Computed values

Task: estimate the DFT (r2SCAN) result for fluorite-type silica.
Answer: energy of formation -1.71 eV per atom
In the lab, SiO2 (α quartz, P3121) shows a formation enthalpy of -911 kJ/mol (298.15 K).

Q: What does vdW-DF2 give for Sr3Bi2O8 in R-3m, rhombohedral?
A: The energy of formation is -1.97 eV per atom.